Calculated properties

PBE0-D3(BJ)//ωB97X-D3(BJ) gives the gas-phase protolysis Ni(CH2CHCH2)Cp + HI → Ni(CH2CHCH2)I + CpH (remark: the same calculation in ωB97M-V missed its lab check on activation energies) a ΔH‡ (298 K, singlet path, vs. separated reactants) of 21.2 kJ/mol.

B2GP-PLYP-D3(BJ)//ωB97X-D3(BJ) gives the gas-phase dissociative ionization e⁻ + Ru(dmbd)(CO)3 → Ru(dmbd)(CO)2 + CO⁺ + 2 e⁻ (dmbd: 2,3-dimethylbutadiene) (remark: not checked against measurements) a minimum energy thermochemically required for the reaction at 0 K of 15.90 eV.

DFT (PBEsol) gives polar orthorhombic (Pca21) Hf0.5Zr0.5O2 with Fe on 6.25% of the cation sites and compensating vacancies on 1.56% of the O sites (stress-free, one quasi-random Hf15Zr15Fe2O63 cell, single domain, axis 1 the long one and 3 along the polarization as counted from fluorite) (remark: not checked against measurements) an elastic constant C$_{11}$ of 319 GPa, an elastic constant C$_{22}$ of 358 GPa, an elastic constant C$_{33}$ of 360 GPa, an elastic constant C$_{23}$ of 116 GPa, an elastic constant C$_{13}$ of 92 GPa and an elastic constant C$_{12}$ of 120 GPa.

CCSD(T)//ωB97X-D3(BJ) gives the InO + I channel of gas-phase InOI dissociation (remark: not checked against measurements) a BDE at 0 K of 2.26 eV.

ωB97M(2)//PBE0-D3(BJ) gives the gas-phase reaction NbCl4(OEt) → NbCl4 + OEt (remark: not checked against measurements) a bond-breaking enthalpy at 298 K of 333.3 kJ/mol.

r2SCAN meta-GGA predicts that a Ga atom (bonded to 5 O at 1.85 to 2.13 Å) in amorphous Ga$_{2}$O$_{3}$ (defect-free, melt-quenched sample 2) (remark: such values missed their lab check; a learned potential made the glass) has a ⁷¹Ga NMR quadrupolar coupling parameter C_Q of -17.5 MHz and an asymmetry parameter η of the electric field gradient tensor of 0.52.

r2SCAN meta-GGA gives N1 Ti1(311) surface in Fm$\bar{3}$m, #225 (relaxed 1×1 slab with N and Ti terminations, thickness 15.3 Å, interlayer spacing at the cut 0.64 Å, Ti-terminated surface, N at a depth of 1.71 Å from the outermost atom) (remark: r2SCAN probably overstates the clean faces' magnetism) a vertical shift from the bulk lattice site (positive towards the vacuum) of 0.03 angstrom, an in-plane shift Δr$_{∥}$ from the bulk lattice site of 0.03 angstrom, a Bader effective charge Q of -1.89 e, a d$_{min}$(N-Ti) of 1.986 angstrom and a magnetic moment on the atom of 0.00 μ_B.

scalar-relativistic LDA predicts that the F + Al system (two neutral atoms in free space) (lowest electronic state found, head-on collision, vs. center-of-mass energy) (remark: not checked against measurements) has a r$_{min}$ at 1 eV of 1.172 angstrom, a r$_{min}$ at 3 eV of 1.142 angstrom, a r$_{min}$ at 10 eV of 1.065 angstrom, a r$_{min}$ at 30 eV of 0.939 angstrom, a r$_{min}$ at 100 eV of 0.739 angstrom and a r$_{min}$ at 300 eV of 0.503 angstrom.

r2SCAN+rVV10//rev-vdW-DF2 predicts that Cl transfer from adsorbed SiBr$_{2}$Cl$_{2}$ to the Mo/Si-terminated tetragonal MoSi$_{2}$(110) surface to give SiBr$_{2}$Cl* and Cl* (remark: not checked against measurements) has a ΔE$_{rxn}$ (species adsorbed separately) of -0.57 eV.

r2SCAN+rVV10 predicts that 3-atom Ru nucleus on a Pt(111) substrate (without surface reaction) (remark: this method missed its lab check; the program warned about an electronic state; the heaped form may be barely stable, or a saddle; its magnetic state differs between methods) has an energy of the heaped or upright form less the flat-lying form of 1.87 eV.

r2SCAN+rVV10 gives methoxo(methyl)bis(methylcyclopentadienyl)hafnium adsorbed on a full inhibitor layer of 3-hexyne (bound by hexyne → C6H9* + ½ H2; 3.2 per nm²) on bare Ru(0001) (1.57 nm² cell) (remark: not checked against measurements) an adsorption energy for molecular (undissociated) adsorption, negative if favourable of -0.73 eV.

RPBE on rescaled r2SCAN geometries predicts that the substitutional-interstitial Ti-C pair (Ti on the Mo site) in Mo in Im$\bar{3}$m, #229 (separated by 1.93 Å, 4 host atoms adjacent to both, 5 Mo around C, 108-site supercell) (remark: not checked against measurements; the interaction reaches far, so further shells and periodic images may matter) has an E$_{bind}$ (> 0 attractive, < 0 repulsive) of 0.222 eV.

DFT (PBEsol) predicts that cleavage through a sheet of Mg on Co sites in the (0001) plane of Co in P63/mmc (4.78 Mg per nm² or 1 per 4 primitive cells of the plane, neutral cell, cut between atomic planes 1.98 Å apart, with Mg in the crystal before cleaving) has a q$_{Bader}$(Mg) of 1.49 e, a d$_{min}$(Mg-Co) of 2.457 angstrom, a Mg magnetic moment of 0.05 μ_B and an expansion perpendicular to the sheet of 0.14 angstrom.

r2SCAN+rVV10 gives a free-standing (001) film of 8 cation layers cut from polar orthorhombic (Pca21) HfO2 (polar axis c, with 2 H2O taken up on each face and 1 × (H⁺ taken off on the positive face and H⁺ added on the negative face) per 26 Å² cell) (remark: not checked against measurements) an E$_{surf}$ (mean of both faces, relative to the crystal and free H2O at 0 K) of -0.18 J/m², an energy above the monoclinic bulk (space group P21/c), with H$_{2}$O referenced to the free molecule at 0 K of 8.2 meV per cation and an energy of the parent bulk crystal relative to the bulk monoclinic (P21/c) phase of 44.8 meV per cation.

harmonic transition-state theory on optB88-vdW//rev-vdW-DF2 gives the dissociation of adsorbed BBr$_{3}$ into adsorbed BBr$_{2}$ and Br on W(110) (remark: the same calculation in rev-vdW-DF2 missed its lab check on barriers; the saddle is mainly another motion than the bond's breaking) a lg(k$_{fwd}$/s⁻¹) at 200 °C of 11.7, a lg(k$_{fwd}$/s⁻¹) at 300 °C of 11.8, a lg(k$_{fwd}$/s⁻¹) at 400 °C of 11.9, a base-10 logarithm of the per-site reverse rate constant in s⁻¹ at 300 °C and unit coverages of -12.3 and a log10 of the reaction probability per gas-surface collision at 300 °C of 0.0.

r2SCAN+rVV10 with PBEsol's Born charges and ε∞ gives rutile TiO$_{2}$ with 2 Ti replaced by Sc and 2 O by Cl in a supercell of 8 formula units (lowest arrangement found, stress-free, space group Imma, the ideal rutile cell's axes a ≤ b, single domain at 0 K and fixed strain) (remark: this method missed its lab check; undoped rutile TiO2 comes out much too soft) a large-signal permittivity along b over ±1 MV/cm of 121, a b-axis polarization induced by an electric field of 1 MV/cm of 10.62 μC/cm2 and a charged energy density for a b-axis field of 1 MV/cm of 4.90 J/cm³.